{"compound": "(10-10) rhombohedral Sc₄Pd₂AuGa surface", "space_group": "#166", "system": "d_slab = 6.7 Å", "method": "r2SCAN meta-GGA", "average nearest-neighbor distance [Å]": 2.724, "slab thickness d between the centres of the outermost atoms [Å]": 5.437, "minimum atomic pair distance r_min [Å]": 2.547}